(0001)-oriented hexagonal diamond Si surface in P6_3/mmc, 15.8 Å film, hydrogen-capped
functional: PBEsol
slab thickness between the outermost non-H nuclei: 13.39 Å
minimum interatomic distance excluding H atoms: 2.340 Å

Sr2NF in R-3m, (11-20) surface, 7.6 Å film
functional: HSE06
electron affinity χ: 1.6 eV

Nb2Cd3Sb2P2 in Cmm2
functional: PET-OMAD-S (machine-learned potential)
formation energy: 0.1 eV atom⁻¹

NbTe4W in P-6m2, arsenic replacing tellurium (As(Te)) (next to 3 Nb), 1 in 16
functional: PBE
remark: doubtful: the average over energy may be far from the value at the Fermi level itself, and can even change the other way
density of states within about 0.4 eV of the Fermi energy: 0.484 states/eV per atom

GeSi15 in P3m1, phosphorus replacing silicon (P(Si)) (site 1 of 15), 1 in 45
functional: PBEsol
lattice parameter along the a axis: 3.842 Å
unit cell dimension c: 25.25 Å
⟨dNN⟩ (dopant site, 4-fold coordination): 2.335 Å
relative change in volume per atom: -0.405 %

(10-10)-oriented OZn surface, 11.4 Å film
functional: PBE
surface energy: 0.9 J/m^2

PbTe, (010)-oriented film, about 8 Å thick, with S for the outermost Te
functional: rSCAN
computed direct gap Eg,dir: 1.086 eV

Cu2Ni, (010)-oriented film, about 7 Å thick, with Ag for the outermost Cu
functional: PBE
remark: doubtful
density of states within about 0.2 eV of the Fermi energy: 0.767 states/eV per atom
spin polarization P close to the Fermi level: -21.15 %

AsGa3In2Sb4 in Cm, germanium replacing indium (Ge(In)) (next to 2 As and 2 Sb), 25% Ge
functional: LDA
computed energy separation between the highest filled and lowest empty states: 0.000 eV

marcasite FeTe2 in Pnnm, (010) surface, 9.4 Å film
functional: r2SCAN
remark: doubtful
electron work function: 4.9 eV

(110)-oriented AuLi3 surface in Fm-3m, 6.6 Å film
functional: PBEsol
surface energy: 0.7 J/m^2

bcc In
functional: revPBE
remark: doubtful: the k-mesh, or the interpolation on it, may be too coarse
density of states within about 0.4 eV of the Fermi energy: 0.562 states/eV per atom